Cu$_2$ZnCdV$_2$O$_8$ (C2/m), +3% (001) biaxial strain
functional: DD-RSH-CAM
calculated E$_g$: 3.8 eV